| crystal | system | method | remark | result |
|---|---|---|---|---|
| a-InZnO (In:Zn = 1:2) | O atom (bonded to 2 In and 2 Zn; 3.31 Å from the defect) at interstitial H (charge -1; as a hydroxyl; nearest metals In at 2.6 Å, Zn at 2.7 Å, In at 2.8 Å, Zn at 2.8 Å and Zn at 2.9 Å) | LAK on r²SCAN geometries | such values missed their lab check; a learned potential made the glass; metals trap two of the electrons, and in HSE06 such forms are almost never as stable as charge +1; includes a lasting rearrangement of the glass | ¹⁷O quadrupole coupling C_Q (eQV_zz/h) -1.86 MHz |
| non-crystalline In–Ga–Zn oxide with [In]:[Ga]:[Zn] = 2:1:1 | O atom (neighbours Ga at 1.80 Å (which has 4 O), Zn at 1.96 Å (4 O), In at 2.12 Å (6 O); 3.21 Å from the defect) at interstitial H (charge -1; as H on metal; nearest metals Zn at 1.6 Å, In at 1.8 Å, In at 3.2 Å, In at 3.4 Å and Ga at 3.5 Å) | LAK on r²SCAN geometries | such values missed their lab check; a learned potential made the glass; usually not the lowest form at this charge; includes a lasting rearrangement of the glass | ¹⁷O quadrupole coupling C_Q (eQV_zz/h) 4.27 MHz; ηQ 0.77 |